First-principles data

With RPBE//r2SCAN+rVV10, we obtain for the reaction B(CH3)3(g) → B(CH3)2* + CH3* (dissociative adsorption) at two neighbouring rebonded atoms at a step's foot (bare Si and bare Si) on stepped silicon (001)-(2×1) surface, rebonded SB edge structure, all other surface sites capped by H (4.73 nm² supercell) (remark: not checked against measurements) a reactant adsorption energy (negative if bound) of 0.03 eV and an E_rxn (product vs. separated reactants) of -1.61 eV.
Calculations on the reaction N-H* + AlMe3 → N-AlMe2* + CH4 (first ligand exchange) on α-cristobalite SiO2(101) slab with 4.9 surface NH2 sites per nm² (cell area 1.63 nm²) with r2SCAN+rVV10 (remark: not checked against measurements; the surface is metastable, as it has a lower form) yield an E_ads before reaction (negative = bound) of -1.56 eV, a ΔE_rxn (separated reactants → separated products) of -1.55 eV, a reaction energy ΔE at the best site sampled, with reactants and products at infinite separation of -2.19 eV, an energy change on going from infinitely separated reactants to surface-bound products, before any desorb of -1.76 eV and an energy of desorption of the volatile reaction product of 0.21 eV.
Calculations on the etch step (*C)2SiF2 + HF(g) → (*C)SiF3 + *CH (HF breaking the Si-C back bond; once the site has reacted with 1 HF) on (0001) face of 4H-SiC with one hydrogen atom bonded to every surface silicon atom (cell area 0.98 nm²) with RPBE//r2SCAN+rVV10 (remark: not checked against measurements; on the hexagonally stacked one of this polytype's two terraces) yield an E_ads of the reactant (negative if bound) of -0.04 eV.
With HSE06-D3(BJ)//r2SCAN+rVV10 with a CCSD(T) cluster correction, we obtain for the etch step (*Ge)SiH2F + H(g) → *Ge• + SiH3F(g) (H• breaking the last Si-Ge back bond, from the Si side) on H-terminated Ge(111) (one H per surface Ge atom) (cell area 1.25 nm²) (remark: not checked against measurements) an E_ads of the reactant (negative if bound) of 0.05 eV, a ΔE (separated reactants → separated products) of -1.18 eV, a final-state energy relative to the separated reactants (products still adsorbed) of -1.40 eV and an E_des of the gaseous product of 0.22 eV.
With HSE06-D3(BJ)//r2SCAN+rVV10, we obtain for the reaction Ga(CH3)3(g) + H* → Ga(CH3)2* + CH4(g) (exchange with a surface group; the molecule's C atom bonds to the surface group's H atom, and the rest of the molecule stays on the surface) at a surface P atom on H-covered, 2×2-reconstructed In0.5Ga0.5P(001) surface (one H adsorbed on each dimer, 1.28 nm² slab cell) (remark: not checked against measurements; one random arrangement of the alloy) a reactant adsorption energy (negative if bound) of -1.15 eV, a ΔE_rxn from the separated reactants to the separated products of -1.21 eV, a reaction energy excluding product desorption (separated reactants to adsorbed products) of -1.43 eV and a desorption energy of the volatile product of 0.22 eV.
With HSE06-D3(BJ)//r2SCAN+rVV10, we obtain for the etch step (*N)2(*NH)SiF + HF(g) → (*N)2SiF2···*NH2 (HF adding across the Si-N back bond (to *NH)) on β-Si3N4(0001) with a mixed termination of 6.0 NH and 6.0 F per nm² (cell area 1.50 nm²) (remark: not checked against measurements) an E_ads of the reactant (negative if bound) of -0.19 eV and an energy of reaction (infinitely separated reactants to product) of 0.32 eV.
With rev-vdW-DF2//r2SCAN+rVV10, we obtain for the ligand transfer F* + Si(CH3)4 → CH3* + SiF(CH3)3, which hands CH3 to a top Zr atom (originally bonded to 6 F) on β-phase ZrF4(-111) (1.80 nm² supercell) (remark: not checked against measurements) a reactant adsorption energy before reaction (negative means binding) of -0.39 eV, a ΔE_rxn (separated reactants → separated products) of 0.87 eV, an E(adsorbed products) − E(separated reactants) of 0.17 eV and an energy to desorb the gaseous product of 0.70 eV.
Calculations on the reaction Hf(NEtMe)4 → Hf(NEtMe)3* + NEtMe* (dissociative adsorption) on bare monoclinic ZrO2(-111) (1.33 nm² cell) with HSE06-D3(BJ)//r2SCAN+rVV10 (remark: not checked against measurements; a more strongly bound state lies off this path) yield a reactant adsorption energy (negative if bound) of -3.80 eV.
With r2SCAN+rVV10, we obtain for the ligand transfer F* + Si(CH3)4 → CH3* + SiF(CH3)3, which hands CH3 to a top Hf atom (originally bonded to 6 F) on amorphous form of HfF4 (1.39 nm² supercell) (remark: not checked against measurements; one site of one small amorphous model) a reactant adsorption energy before reaction (negative means binding) of -0.53 eV, a ΔE_rxn (separated reactants → separated products) of 0.67 eV, an E(adsorbed products) − E(separated reactants) of -0.36 eV and an energy to desorb the gaseous product of 1.03 eV.
With RPBE//r2SCAN+rVV10, we obtain for the ligand transfer F* + Hhfac → hfac* + HF, which hands hfac to a top La atom (originally bonded to 9 F) on LaF3 (0001) (1.33 nm² supercell) (remark: not checked against measurements) a reactant adsorption energy before reaction (negative means binding) of 0.42 eV, a ΔE_rxn (separated reactants → separated products) of 0.59 eV and an E(adsorbed products) − E(separated reactants) of 1.06 eV.
Calculations on the reaction H(g) + Cl* → HCl(g) (abstraction by a radical) at a surface Ge atom next to Si on Si(001) surface with a 2×1 surface unit cell and Cl termination (2.36 nm² supercell) with rev-vdW-DF2//r2SCAN+rVV10 (remark: not checked against measurements) yield a reactant adsorption energy (negative if bound) of -0.07 eV, a ΔE_rxn from the separated reactants to the separated products of -1.03 eV, a reaction energy excluding product desorption (separated reactants to adsorbed products) of -1.16 eV and a desorption energy of the volatile product of 0.13 eV.
With rev-vdW-DF2//r2SCAN+rVV10, we obtain for the ligand transfer F* + Zn(CH3)2 → CH3* + ZnF(CH3), which hands CH3 to a top Al atom (originally bonded to 3 O and 3 F) on fluorinated alpha-Al2O3(0001), 15.3 F/nm² (1.37 nm² supercell) (remark: not checked against measurements) a reactant adsorption energy before reaction (negative means binding) of -0.24 eV and an overall reaction energy for the lowest-energy surface structure found, separated reactants to separated products of 1.73 eV.
Calculations on the reaction O-H* + HfCp(NMe2)3 → O-Hf(C5H5)(NMe2)2* + HNMe2 (first ligand exchange) on hydroxylated monoclinic HfO2(-111) with 2.3 terminal and 2.3 bridging OH/nm² (1.31 nm² supercell) with ωB97M-V//r2SCAN+rVV10 (remark: not checked against measurements) yield a reactant adsorption energy (negative if bound) of -1.51 eV and an overall reaction energy at the best site found, separated reactants to separated products of -3.35 eV.
With rev-vdW-DF2//r2SCAN+rVV10, we obtain for the reaction Ge2H6(g) → GeH3* + GeH3* (dissociative adsorption) at the two atoms of one dimer (bare Ge and bare Ge) on H-terminated Si0.75Ge0.25(001)-(2×1) apart from the reaction site, pseudomorphically strained to Si (−1.0%) (2.36 nm² supercell) (remark: not checked against measurements; one random arrangement of the alloy) a reactant adsorption energy (negative if bound) of -0.49 eV and a reaction energy at the most stable site found, from separated reactants to product of -1.90 eV.
Calculations on the reaction N-H* + SiMe3(NMe2) → N-SiMe3* + HNMe2 (first ligand exchange) on AlN(10-10), with one NH2 on each top Al and one H on each top N (0.93 nm² cell) with HSE06-D3(BJ)//r2SCAN+rVV10 (remark: not checked against measurements) yield a reactant adsorption energy (negative if bound) of -0.64 eV, a ΔE_rxn from the separated reactants to the separated products of -0.35 eV, a reaction energy excluding product desorption (separated reactants to adsorbed products) of -0.76 eV and a desorption energy of the volatile product of 0.42 eV.
With r2SCAN+rVV10, we obtain for the reaction Ga(CH3)3(g) + H* → Ga(CH3)2* + CH4(g) (exchange with a surface group; the molecule's C atom bonds to the surface group's H atom, and the rest of the molecule stays on the surface) at a surface P atom on H-covered GaP(001)-2×2 (one H on each dimer, 1.18 nm² cell) (remark: not checked against measurements) a reactant adsorption energy (negative if bound) of -0.90 eV, a ΔE_rxn from the separated reactants to the separated products of -0.80 eV, a reaction energy excluding product desorption (separated reactants to adsorbed products) of -1.00 eV and a desorption energy of the volatile product of 0.20 eV.
With RPBE//r2SCAN+rVV10, we obtain for the etch step *Mo + *OH + HF(g) → *Mo-F + H2O(g) (HF turning OH into H2O; once the site has reacted with 1 HF) on Mo(110), with half a layer of O in threefold hollows (2×1) (1.12 nm² supercell) (remark: not checked against measurements) a reactant adsorption energy before reaction (negative means binding) of -0.26 eV, a ΔE_rxn (separated reactants → separated products) of 0.26 eV, a lowest reaction energy found among the sites, separated reactants to separated products of -0.04 eV and an E(adsorbed products) − E(separated reactants) of 0.19 eV.